Crystal & Symmetry & Theory & Result \\
\hline
HfAc$_3$Rb$_3$O$_8$ & R$\bar{3}$m & r²SCAN & mean Bader atomic volume of rubidium 26.2 Å^3; mean Bader atomic volume of actinium 23.4 Å^3; mean Bader atomic volume of hafnium 10.7 Å^3; mean Bader atomic volume of oxygen 17.7 Å^3 \\
PtRh$_8$Cr$_2$ & C2/m & r²SCAN & mean Bader atomic volume of chromium 9.8 Å^3; mean Bader atomic volume of rhodium 14.5 Å^3; mean Bader atomic volume of platinum 16.0 Å^3 \\
AgPd$_9$Mn$_2$ & P4/mmm & r²SCAN & mean Bader atomic volume of manganese 10.8 Å^3; mean Bader atomic volume of palladium 16.0 Å^3; mean Bader atomic volume of silver 14.9 Å^3 \\
YClF2 & Cmcm & r²SCAN & mean Bader atomic volume of yttrium 12.2 Å^3; mean Bader atomic volume of chlorine 26.2 Å^3; mean Bader atomic volume of fluorine 12.2 Å^3 \\
Ni5Ir2Ga & Fmmm & r²SCAN & mean Bader atomic volume of nickel 10.6 Å^3; mean Bader atomic volume of iridium 15.9 Å^3; mean Bader atomic volume of gallium 11.2 Å^3 \\
Rh$_3$Hf$_2$Sc$_2$ & R$\bar{3}$m & r²SCAN & mean Bader atomic volume of scandium 12.3 Å^3; mean Bader atomic volume of hafnium 14.2 Å^3; mean Bader atomic volume of rhodium 26.5 Å^3 \\
Pt2CuZn8 & Immm & r²SCAN & mean Bader atomic volume of platinum 20.8 Å^3; mean Bader atomic volume of copper 13.2 Å^3; mean Bader atomic volume of zinc 12.9 Å^3 \\
CsCuThSe3 & Cmcm & r2SCAN+rVV10 & mean Bader atomic volume of cesium 37.4 Å^3; mean Bader atomic volume of copper 15.2 Å^3; mean Bader atomic volume of thorium 21.5 Å^3; mean Bader atomic volume of selenium 35.6 Å^3 \\
Bi$_4$InPd$_{15}$ & P4/mmm & r²SCAN & mean Bader atomic volume of palladium 16.6 Å^3; mean Bader atomic volume of indium 15.0 Å^3; mean Bader atomic volume of bismuth 18.7 Å^3 \\
In$_6$Ir$_6$Sr & Immm & r²SCAN & mean Bader atomic volume of strontium 17.0 Å^3; mean Bader atomic volume of iridium 20.6 Å^3; mean Bader atomic volume of indium 17.2 Å^3 \\
VLi$_3$Se$_2$S$_2$ & Cmm2 & r2SCAN+rVV10 & mean Bader atomic volume of lithium 3.8 Å^3; mean Bader atomic volume of vanadium 10.2 Å^3; mean Bader atomic volume of selenium 46.9 Å^3; mean Bader atomic volume of sulfur 40.5 Å^3 \\
UBaTeO$_6$ & P$\bar{3}$1c & r²SCAN & mean Bader atomic volume of barium 26.7 Å^3; mean Bader atomic volume of uranium 14.9 Å^3; mean Bader atomic volume of tellurium 14.3 Å^3; mean Bader atomic volume of oxygen 17.4 Å^3 \\
Sr2Pt4ZnSb3 & P-4m2 & r²SCAN & mean Bader atomic volume of strontium 18.8 Å^3; mean Bader atomic volume of platinum 25.8 Å^3; mean Bader atomic volume of zinc 15.1 Å^3; mean Bader atomic volume of antimony 22.5 Å^3 \\
InIr$_5$Y$_2$B$_2$ & P4/mbm & r²SCAN & mean Bader atomic volume of yttrium 12.7 Å^3; mean Bader atomic volume of iridium 19.1 Å^3; mean Bader atomic volume of indium 15.0 Å^3; mean Bader atomic volume of boron 7.0 Å^3 \\
double perovskite IrLa$_2$LiO$_6$ & - & r²SCAN & mean Bader atomic volume of lithium 2.9 Å^3; mean Bader atomic volume of lanthanum 17.6 Å^3; mean Bader atomic volume of iridium 10.9 Å^3; mean Bader atomic volume of oxygen 12.4 Å^3 \\
AgRhSe4 & P2/m & r²SCAN & mean Bader atomic volume of silver 19.3 Å^3; mean Bader atomic volume of rhodium 15.6 Å^3; mean Bader atomic volume of selenium 24.1 Å^3 \\
Sc$_2$Y & Cmcm & r²SCAN & mean Bader atomic volume of yttrium 27.6 Å^3; mean Bader atomic volume of scandium 26.7 Å^3 \\
La4As3S & Cmmm & r2SCAN+rVV10 & mean Bader atomic volume of lanthanum 22.9 Å^3; mean Bader atomic volume of arsenic 34.9 Å^3; mean Bader atomic volume of sulfur 30.7 Å^3 \\
ZrTi3Sb2 & Pmc21 & r²SCAN & mean Bader atomic volume of zirconium 17.4 Å^3; mean Bader atomic volume of titanium 14.0 Å^3; mean Bader atomic volume of antimony 28.7 Å^3 \\
SnAlMn$_4$C$_2$ & P$\bar{6}$m2 & r²SCAN & mean Bader atomic volume of manganese 10.8 Å^3; mean Bader atomic volume of aluminum 14.9 Å^3; mean Bader atomic volume of tin 21.1 Å^3; mean Bader atomic volume of carbon 9.9 Å^3 \\
C$_{10}$H$_{10}$FNO$_3$S & P$\bar{1}$ & r2SCAN+rVV10 & mean Bader atomic volume of carbon 9.3 Å^3; mean Bader atomic volume of hydrogen 5.7 Å^3; mean Bader atomic volume of oxygen 18.4 Å^3; mean Bader atomic volume of nitrogen 13.7 Å^3; mean Bader atomic volume of sulfur 17.2 Å^3; mean Bader atomic volume of fluorine 15.7 Å^3 \\
Cr$_2$MnAg$_2$S$_6$ & C2/m & r²SCAN & mean Bader atomic volume of silver 26.7 Å^3; mean Bader atomic volume of manganese 9.1 Å^3; mean Bader atomic volume of chromium 9.5 Å^3; mean Bader atomic volume of sulfur 24.0 Å^3 \\
Mn$_4$Bi$_3$LaO$_{12}$ & Pm & r2SCAN+U & mean Bader atomic volume of lanthanum 17.3 Å^3; mean Bader atomic volume of bismuth 16.7 Å^3; mean Bader atomic volume of manganese 7.8 Å^3; mean Bader atomic volume of oxygen 12.2 Å^3 \\
MgNa$_4$Br$_6$ & Cc & r2SCAN+rVV10 & mean Bader atomic volume of sodium 10.5 Å^3; mean Bader atomic volume of magnesium 6.4 Å^3; mean Bader atomic volume of bromine 47.0 Å^3 \\